{"formula": "Pd2Si (dipalladium silicide)", "sg": "#189", "case": "Ti-for-Pd substitution, the lowest of the inequivalent sites, rich limits set by the pure elements or spontaneous vacancies, ignoring other compounds", "xc": "optB86b-vdW on r²SCAN geometries", "remark": "not checked against measurements", "solution energy of Ti under Pd-rich conditions, relative to bulk Ti [eV]": 0.13, "solution energy of Ti under Si-rich conditions, relative to bulk Ti [eV]": -0.88}
{"formula": "Ti3SiC2 (titanium carbosilicide)", "sg": "#194", "case": "O interstitial, most stable site, O takes a site of C and pushes that atom out, O next to 6 Ti, host C displaced off the lattice sites, O taken from H2O with release of H2", "xc": "r²SCAN", "remark": "not checked against measurements; the lowest interstitial has a host atom off its site, which may take a high barrier to reach", "solution energy E_sol excluding zero-point energy [eV]": -0.25, "ZPE-corrected solution energy [eV]": -0.48}
{"formula": "AuAl2", "sg": "Fm-3m", "case": "Y on Au's site", "xc": "PBEsol on r²SCAN geometries", "remark": "not checked against measurements", "defect formation energy of dissolved Y, chemical potentials fixed by bulk Y and bulk Au [eV]": 3.02}
{"formula": "WC (tungsten monocarbide)", "sg": "#187", "case": "Cr-for-W substitution, rich limits set by the pure elements or spontaneous vacancies, ignoring other compounds", "xc": "RPBE on r²SCAN geometries", "remark": "not checked against measurements", "solution energy of Cr under W-rich conditions, relative to bulk Cr [eV]": 0.72, "solution energy of Cr under C-rich conditions, relative to bulk Cr [eV]": 0.32}
{"formula": "an extra Co atom in amorphous Nb2O5", "case": "charge +2, Fermi level at mid-gap, mean over cells' lowest sites", "xc": "r²SCAN+rVV10 on r²SCAN geometries", "remark": "not checked against measurements; a learned potential made the glass", "solution energy with respect to elemental bulk Co [eV]": -1.90, "dissolution energy with respect to a free Co atom [eV]": -6.80}
{"formula": "Ag (metallic silver)", "sg": "#225", "case": "one chlorine atom captured by a single vacancy, Cl next to 12 Ag, including the vacancy's formation, Cl taken from HCl with release of H2", "xc": "RPBE on rescaled r²SCAN geometries", "remark": "not checked against measurements", "solution energy E_sol excluding zero-point energy [eV]": 1.27, "solution energy including r2SCAN zero-point energy [eV]": 1.25}
{"formula": "tin interstitial in amorphous LaAlO3", "case": "charge +4, Fermi level at mid-gap, mean over cells' lowest sites", "xc": "HSE06 on r²SCAN geometries", "remark": "not checked against measurements; a learned potential made the glass", "dissolution energy with respect to a free Sn atom [eV]": -1.81}
{"formula": "potassium interstitial in amorphous W50Si20N30", "case": "relaxed from the largest voids, mean over sites", "xc": "r²SCAN", "remark": "not checked against measurements; a learned potential made the glass", "solution energy with respect to elemental bulk K [eV]": 2.84}
{"formula": "MoC (molybdenum monocarbide)", "sg": "#187", "case": "F interstitial, most stable site, F taken from F2 gas", "xc": "r²SCAN+rVV10 on rescaled r²SCAN geometries", "remark": "not checked against measurements", "solution energy E_sol excluding zero-point energy [eV]": 1.92, "solution energy including r2SCAN zero-point energy [eV]": 2.00}
{"formula": "ZrSi2 (zirconium disilicide)", "sg": "#63", "case": "one Cl atom captured by the Zr monovacancy, Cl next to 3 Zr and 7 Si, host Si displaced off the lattice sites, including the vacancy's formation, Cl taken from Cl2 gas, removed Zr referred to the pure element", "xc": "PBEsol on rescaled r²SCAN geometries", "remark": "not checked against measurements", "solution energy E_sol excluding zero-point energy [eV]": 5.26, "solution energy including r2SCAN zero-point energy [eV]": 5.28}
{"formula": "NbN", "sg": "P-6m2", "case": "Ge on Nb's site, rich limits set by the pure elements or spontaneous vacancies, ignoring other compounds", "xc": "RPBE on r²SCAN geometries", "remark": "not checked against measurements", "solution energy of Ge under Nb-rich conditions, relative to bulk Ge [eV]": 4.30, "solution energy of Ge under N-rich conditions, relative to bulk Ge [eV]": 2.39}
{"formula": "WN (tungsten mononitride)", "sg": "#221", "case": "one C atom captured by the W monovacancy, C next to 5 W, including the vacancy's formation, C taken from CH4 with release of H2, removed W referred to the pure element", "xc": "PBEsol on rescaled r²SCAN geometries", "remark": "not checked against measurements", "solution energy E_sol excluding zero-point energy [eV]": 5.03, "solution energy including r2SCAN zero-point energy [eV]": 4.50}
{"formula": "NbSi2 (niobium disilicide)", "sg": "#180", "case": "one P atom captured by the Nb monovacancy, P next to 4 Nb and 9 Si, host Si displaced off the lattice sites, including the vacancy's formation, P taken from P2 gas, removed Nb referred to the pure element", "xc": "r²SCAN+rVV10 on rescaled r²SCAN geometries", "remark": "not checked against measurements", "solution energy E_sol excluding zero-point energy [eV]": 3.53, "solution energy including r2SCAN zero-point energy [eV]": 3.56}
{"formula": "nickel interstitial in amorphous La2Si2O7", "case": "charge +3, Fermi level at mid-gap, mean over cells' lowest sites", "xc": "PBEsol on r²SCAN geometries", "remark": "not checked against measurements; a learned potential made the glass; the glass settled further in some cells", "solution energy with respect to elemental bulk Ni [eV]": 3.33, "dissolution energy with respect to a free Ni atom [eV]": -2.13}
{"formula": "Mo3Al", "sg": "#223", "case": "Ta-for-Al substitution", "xc": "RPBE on r²SCAN geometries", "remark": "not checked against measurements", "defect formation energy of dissolved Ta, chemical potentials fixed by bulk Ta and bulk Al [eV]": 1.29}
{"formula": "RhSi (rhodium monosilicide)", "sg": "#62", "case": "Ca-for-Rh substitution", "xc": "RPBE on r²SCAN geometries", "remark": "not checked against measurements", "defect formation energy of dissolved Ca, chemical potentials fixed by bulk Ca and bulk Rh [eV]": 3.41}